DFT results

niobium arsenide (NbAs) in #109, isolated [100] wire in vacuum, 0.44 nm in diameter,, wire stoichiometry NbAs2, 3 atoms in the 1D unit cell by RPBE on rescaled r²SCAN geometries (remark: not checked against measurements) → energy ΔE above the bulk crystal at T = 0 K with a gray arsenic reservoir for atoms in excess of stoichiometry 1.160 eV per atom, 0 K surface excess energy per nominal area with a grey arsenic reservoir for off-stoichiometric atoms 1.14 J/m2
molybdenum (Mo) in #229, substrate-free layer, 0.89 nm thick, parallel to the (110) plane, 4 monolayers by RPBE on rescaled r²SCAN geometries (remark: not checked against measurements) → excess energy with respect to bulk at 0 K 0.591 eV per atom, (E − E_bulk)/A at 0 K (A the nominal surface area) 2.66 J/m2